First-principles data

InGaZnO4 (amorphous), O atom (bonded to 2 Ga and 1 Zn; 3.82 Å from the defect) at an O vacancy (charge 0; the missing O was bonded to 2 Ga and 1 Zn; nearest metals Ga at 1.6 Å, Ga at 1.6 Å, Zn at 2.0 Å, Zn at 3.8 Å and In at 3.8 Å)
functional: r2SCAN
remark: not checked against measurements; a learned potential made the glass; with the core hole its sign may differ
initial-state ΔBE(O 1s) vs. the O mean in the defect-free film: 0.68 eV
initial-state contribution to the O 1s binding energy shift, referenced to the same atom with no defect present: -0.01 eV